PBEsol0 predicts that Cs2NaIrO6 (Fm-3m) has a calculated bandgap energy of 2.17 eV.

LDA predicts that trigonal ScAgSe2 (P3m1, trigonal) has a m_e* of 0.72 m_0.